DFT results

- a free-standing (01-12) film of 8 cation layers cut from α (corundum, R-3c) Al2O3, indexed on a 4.8 × 4.8 × 13.0 Å cell, with 3 H2O taken up on each face per 24 Å² cell: r2SCAN+rVV10 (remark: not checked against measurements) longitudinal surface stress along the 4.75 Å edge of the surface cell (negative if compressive) -0.47 N/m, surface stress ⊥ 4.75 Å cell edge (+ tensile, − compressive) 0.54 N/m, magnitude of the shear component of the surface stress along the 4.75 Å axis 1.40 N/m
- 11-cation-layer rutile (P42/mnm) SnO2(001) slab in vacuum, bare: r2SCAN+rVV10 (remark: not checked against measurements) longitudinal surface stress along the 4.75 Å edge of the surface cell (negative if compressive) 2.76 N/m, surface stress ⊥ 4.75 Å cell edge (+ tensile, − compressive) 2.75 N/m, magnitude of the shear component of the surface stress along the 4.75 Å axis 4.33 N/m